DFT results

1. IO3 (space group P-1): r²SCAN with spin–orbit coupling spin-orbit-induced spin splitting in the valence band 0.00 meV, k-linear spin-splitting coefficient of the valence band 0.00 eV Å, spin-orbit-induced spin splitting in the conduction band 0.00 meV, spin-splitting parameter α of the conduction band 0.00 eV Å
2. La2Zr2O5Se2 (space group I4/mmm): r²SCAN with spin–orbit coupling spin-orbit-induced spin splitting in the valence band 0.00 meV, k-linear spin-splitting coefficient of the valence band 0.00 eV Å, spin-orbit-induced spin splitting in the conduction band 0.00 meV, spin-splitting parameter α of the conduction band 0.00 eV Å
3. SrAl2SiO6 (space group C2/c): r²SCAN with spin–orbit coupling spin-orbit-induced spin splitting in the valence band 0.00 meV, k-linear spin-splitting coefficient of the valence band 0.00 eV Å, spin-orbit-induced spin splitting in the conduction band 0.00 meV, spin-splitting parameter α of the conduction band 0.00 eV Å
4. NaSi2N3 (space group Cmc2_1): r²SCAN with spin–orbit coupling spin-orbit-induced spin splitting in the valence band 0.00 meV, spin-orbit-induced spin splitting in the conduction band 0.00 meV
5. C9H7CrO3 (space group P-1): r²SCAN with spin–orbit coupling spin-orbit-induced spin splitting in the valence band 0.00 meV, k-linear spin-splitting coefficient of the valence band 0.00 eV Å, spin-orbit-induced spin splitting in the conduction band 0.00 meV, spin-splitting parameter α of the conduction band 0.00 eV Å
6. zirconium trisulfide (ZrS3) (space group Cmcm): r²SCAN with spin–orbit coupling spin-orbit-induced spin splitting in the valence band 0.00 meV, k-linear spin-splitting coefficient of the valence band 0.00 eV Å, spin-orbit-induced spin splitting in the conduction band 0.00 meV, spin-splitting parameter α of the conduction band 0.00 eV Å
7. WMo2Te2Se4 (space group P3m1): r²SCAN with spin–orbit coupling spin-orbit-induced spin splitting in the valence band 190 meV, spin-orbit-induced spin splitting in the conduction band 19 meV
8. Na2Al2Si3O10·3H2O (space group Cc): r²SCAN with spin–orbit coupling spin-orbit-induced spin splitting in the valence band 0.00 meV, spin-orbit-induced spin splitting in the conduction band 0.00 meV
9. Hg3PI3 (space group Pm): r²SCAN with spin–orbit coupling spin-orbit-induced spin splitting in the valence band 19 meV, k-linear spin-splitting coefficient of the valence band 0.66 eV Å, spin-orbit-induced spin splitting in the conduction band 9 meV, spin-splitting parameter α of the conduction band 0.30 eV Å
10. C9H12N2O4 (space group Cc): r²SCAN with spin–orbit coupling spin-orbit-induced spin splitting in the valence band 0.00 meV, spin-orbit-induced spin splitting in the conduction band 0.00 meV
11. C10H10CaO8S2 (space group P-1): r²SCAN with spin–orbit coupling spin-orbit-induced spin splitting in the valence band 0.00 meV, k-linear spin-splitting coefficient of the valence band 0.00 eV Å, spin-orbit-induced spin splitting in the conduction band 0.00 meV, spin-splitting parameter α of the conduction band 0.00 eV Å
12. SbAsS3 (space group Pnma): r²SCAN with spin–orbit coupling spin-orbit-induced spin splitting in the valence band 0.00 meV, k-linear spin-splitting coefficient of the valence band 0.00 eV Å, spin-orbit-induced spin splitting in the conduction band 0.00 meV, spin-splitting parameter α of the conduction band 0.00 eV Å
13. Li3TaSeS3 (space group R3m): r²SCAN with spin–orbit coupling spin-orbit-induced spin splitting in the valence band 0.00 meV, spin-orbit-induced spin splitting in the conduction band 0.00 meV, spin-splitting parameter α of the conduction band 0.06 eV Å
14. YIn3S6 (space group P2_1/m): r²SCAN with spin–orbit coupling spin-orbit-induced spin splitting in the valence band 0.00 meV, k-linear spin-splitting coefficient of the valence band 0.00 eV Å, spin-orbit-induced spin splitting in the conduction band 0.00 meV, spin-splitting parameter α of the conduction band 0.00 eV Å
15. NaTl3Cl6 (space group P21/c): r²SCAN with spin–orbit coupling spin-orbit-induced spin splitting in the valence band 0.00 meV, k-linear spin-splitting coefficient of the valence band 0.00 eV Å, spin-orbit-induced spin splitting in the conduction band 0.00 meV, spin-splitting parameter α of the conduction band 0.00 eV Å
16. La3SbO3 (space group C2/m): r²SCAN with spin–orbit coupling spin-orbit-induced spin splitting in the valence band 0.00 meV, k-linear spin-splitting coefficient of the valence band 0.00 eV Å, spin-orbit-induced spin splitting in the conduction band 0.00 meV, spin-splitting parameter α of the conduction band 0.00 eV Å
17. K3TlBr6 (space group P2_1/c): r²SCAN with spin–orbit coupling spin-orbit-induced spin splitting in the valence band 0.00 meV, k-linear spin-splitting coefficient of the valence band 0.00 eV Å, spin-orbit-induced spin splitting in the conduction band 0.00 meV, spin-splitting parameter α of the conduction band 0.00 eV Å
18. AuRhO2 (space group P6_3/mmc): r²SCAN with spin–orbit coupling spin-orbit-induced spin splitting in the valence band 0.00 meV, k-linear spin-splitting coefficient of the valence band 0.00 eV Å, spin-orbit-induced spin splitting in the conduction band 0.00 meV, spin-splitting parameter α of the conduction band 0.00 eV Å
19. C14H14ClNO4 (space group P-1): r²SCAN with spin–orbit coupling spin-orbit-induced spin splitting in the valence band 0.00 meV, k-linear spin-splitting coefficient of the valence band 0.00 eV Å, spin-orbit-induced spin splitting in the conduction band 0.00 meV, spin-splitting parameter α of the conduction band 0.00 eV Å
20. C22H28F2O9 (space group C2): r²SCAN with spin–orbit coupling spin-orbit-induced spin splitting in the valence band 0.00 meV, spin-orbit-induced spin splitting in the conduction band 0.00 meV
21. C8H6N2O2 (space group P-1): r²SCAN with spin–orbit coupling spin-orbit-induced spin splitting in the valence band 0.00 meV, k-linear spin-splitting coefficient of the valence band 0.00 eV Å, spin-orbit-induced spin splitting in the conduction band 0.00 meV, spin-splitting parameter α of the conduction band 0.00 eV Å
22. C10H7Br3N2O (space group P-1): r²SCAN with spin–orbit coupling spin-orbit-induced spin splitting in the valence band 0.00 meV, k-linear spin-splitting coefficient of the valence band 0.00 eV Å, spin-orbit-induced spin splitting in the conduction band 0.00 meV, spin-splitting parameter α of the conduction band 0.00 eV Å
23. Ca2SiO3Cl2 (space group I4/m): r²SCAN with spin–orbit coupling spin-orbit-induced spin splitting in the valence band 0.00 meV, k-linear spin-splitting coefficient of the valence band 0.00 eV Å, spin-orbit-induced spin splitting in the conduction band 0.00 meV, spin-splitting parameter α of the conduction band 0.00 eV Å
24. Aurivillius Bi2NbO5F (space group Pca2_1): r²SCAN with spin–orbit coupling spin-orbit-induced spin splitting in the valence band 1 meV, spin-orbit-induced spin splitting in the conduction band 11 meV, spin-splitting parameter α of the conduction band 0.17 eV Å
25. RbIn3S5 (space group P2/m): r²SCAN with spin–orbit coupling spin-orbit-induced spin splitting in the valence band 0.00 meV, k-linear spin-splitting coefficient of the valence band 0.00 eV Å, spin-orbit-induced spin splitting in the conduction band 0.00 meV, spin-splitting parameter α of the conduction band 0.00 eV Å
26. Sr2ThF8 (space group I4/mmm): r²SCAN with spin–orbit coupling spin-orbit-induced spin splitting in the valence band 0.00 meV, k-linear spin-splitting coefficient of the valence band 0.00 eV Å, spin-orbit-induced spin splitting in the conduction band 0.00 meV, spin-splitting parameter α of the conduction band 0.00 eV Å
27. rubidium indium molybdate (RbInMo2O8) (space group P-3m1): r²SCAN with spin–orbit coupling spin-orbit-induced spin splitting in the valence band 0.00 meV, k-linear spin-splitting coefficient of the valence band 0.00 eV Å, spin-orbit-induced spin splitting in the conduction band 0.00 meV, spin-splitting parameter α of the conduction band 0.00 eV Å
28. SrAl2TeO6 (space group C2/c): r²SCAN with spin–orbit coupling spin-orbit-induced spin splitting in the valence band 0.00 meV, k-linear spin-splitting coefficient of the valence band 0.00 eV Å, spin-orbit-induced spin splitting in the conduction band 0.00 meV, spin-splitting parameter α of the conduction band 0.00 eV Å
29. La3Cd2Sb3O14 (space group R-3m): r²SCAN with spin–orbit coupling spin-orbit-induced spin splitting in the valence band 0.00 meV, k-linear spin-splitting coefficient of the valence band 0.00 eV Å, spin-orbit-induced spin splitting in the conduction band 0.00 meV, spin-splitting parameter α of the conduction band 0.00 eV Å
30. Rb4CeO4 (space group P-1): r²SCAN with spin–orbit coupling spin-orbit-induced spin splitting in the valence band 0.00 meV, k-linear spin-splitting coefficient of the valence band 0.00 eV Å, spin-orbit-induced spin splitting in the conduction band 0.00 meV, spin-splitting parameter α of the conduction band 0.00 eV Å
31. Rb2GaSb2 (space group Pnma): r²SCAN with spin–orbit coupling spin-orbit-induced spin splitting in the valence band 0.00 meV, k-linear spin-splitting coefficient of the valence band 0.00 eV Å, spin-orbit-induced spin splitting in the conduction band 0.00 meV, spin-splitting parameter α of the conduction band 0.00 eV Å
32. C6H24Br2N4O2 (space group P2_1/c): r²SCAN with spin–orbit coupling spin-orbit-induced spin splitting in the valence band 0.00 meV, k-linear spin-splitting coefficient of the valence band 0.00 eV Å, spin-orbit-induced spin splitting in the conduction band 0.00 meV, spin-splitting parameter α of the conduction band 0.00 eV Å